Simulation summary

When gold at the tin position in chalcopyrite zinc tin arsenide (with 25% gold) is calculated with hybrid DFT (HSE06), the theoretical gap between filled and empty levels is 0.000 eV.
When MnAuO<sub>3</sub> [#2] is calculated with DFT (PBEsol) (remark: not the ground state; doubtful: the moment doesn't fit the electron count, so bands are partly filled on this k-mesh), the theoretical gap between filled and empty levels is 0.000 eV.
When a neutral Ge vacancy (site 5 of 8) in Ge4Si [Cm] (50-atom cell) is calculated with DFT (PBEsol), the theoretical gap between filled and empty levels is 0.000 eV.
When indium at the lead position in BaPb<sub>2</sub>C<sub>2</sub>O<sub>6</sub>F<sub>2</sub> [#166] (site fraction 1/8) is calculated with DD-r2SCANH, the theoretical gap between filled and empty levels is 3.110 eV and the net spin moment of the cell is 1 μB.
When bismuth at the germanium position (site 1 of 2) in YGe<sub>2</sub>NbO<sub>8</sub> [#119] (site fraction 1/6) is calculated with WC, the theoretical gap between filled and empty levels is 0.000 eV.
We ran rVV10 on phosphorus at the sulfur position (site 6 of 8) in Hf<sub>5</sub>S<sub>8</sub>Se<sub>2</sub> [#156] (site fraction 1/24) and found that its theoretical gap between filled and empty levels is 0.000 eV.
When neutral manganese on the bismuth site in CaMn<sub>2</sub>Bi<sub>2</sub> [#164] (supercell size: 30 atoms) is calculated with hybrid DFT (HSE06) (remark: doubtful: the moment doesn't fit the electron count, so bands are partly filled on this k-mesh), the theoretical gap between filled and empty levels is 0.000 eV, the net spin moment of the cell is 5 μB and the largest spin moment on one atom is 4.451 μB.
When a neutral vacancy on the indium sublattice (next to 1 N) in In<sub>3</sub>NP<sub>2</sub> [#156] (+0.8% equibiaxial strain in (0001) ∥ cubic {111}, supercell size: 24 atoms) is calculated with DFT (r2SCAN) (remark: doubtful: the moment doesn't fit the electron count, so bands are partly filled on this k-mesh), the theoretical gap between filled and empty levels is 0.000 eV.
When a neutral vacancy on the selenium sublattice (site 2 of 2) in Ge<sub>5</sub>S<sub>2</sub>Se<sub>2</sub>Te [#8] (supercell size: 30 atoms) is calculated with DFT (PBEsol) (remark: doubtful: the cells may differ in a second way, such as a distortion that only some of them made, so their differences needn't come from the stated change), the theoretical gap between filled and empty levels is 0.191 eV.
When a neutral vacancy on the nitrogen sublattice in cristobalite-type PNO [#24] (supercell size: 48 atoms) is calculated with DD-RSH-CAM, the theoretical gap between filled and empty levels is 3.655 eV, the net spin moment of the cell is 1 μB and the largest spin moment on one atom is 0.126 μB.
We ran DFT (PBEsol) on chlorine at the selenium position (site 3 of 5) in Pb<sub>8</sub>Sn<sub>2</sub>Se<sub>5</sub>Te<sub>5</sub> [#1] (site fraction 1/10) and found that its theoretical gap between filled and empty levels is 0.000 eV.
We ran hybrid DFT (HSE06) on arsenic at the tellurium position (site 6 of 7) in CdHg<sub>6</sub>Te<sub>7</sub> [#8] (site fraction 1/21) and found that its theoretical gap between filled and empty levels is 0.000 eV.